Computed values

* rhombohedral PtCuZn6 (R-3m, No. 166): r2SCAN volume-normalized absorption cross section of a small nanosphere in water (400–700 nm) 16 μm²/μm³, volume-normalized absorption cross section of a small nanosphere in water (700–1350 nm) 3.8 μm²/μm³
* trigonal Tl2Rh2SnS6 (P-31m, No. 162): r2SCAN Vzz at the S nucleus -3.26 ×10²¹ V/m², quadrupole asymmetry parameter for sulfur 0.29, magnitude of the S quadrupole coupling constant 5.47 MHz, highest S NQR frequency 2.78 MHz
* monoclinic Ba2GaBiO (P21/m, No. 11): r2SCAN+rVV10 ΔHf -1.6 eV per atom
* tetragonal Sr2PdAu3Sb4 (P-4m2, No. 115): r2SCAN+rVV10 Sb 5p PDOS per atom integrated over occupied states 3.8, band center ε_5p − EF of occupied Sb states -3.54 eV
* tetragonal Cs2PuO5 (P4/mmm, No. 123): r2SCAN+rVV10 shortest Pu–O distance 1.87 Å, shortest Cs–O distance 3.20 Å
* ZrCo3Al2 (P4/mmm): r2SCAN spectral reflectance R(λ) at 450 nm 47 %, spectral reflectance R(λ) at 550 nm 50 %, spectral reflectance R(λ) at 633 nm 52 %, spectral reflectance R(λ) at 650 nm 52 %
* monoclinic C10H10CdCl2N2S2 (C2/c, No. 15): r2SCAN+rVV10 me* 4.10 m_e
* Mg2FeB6 (Pbam): r2SCAN volume per atom 9 Å³ per atom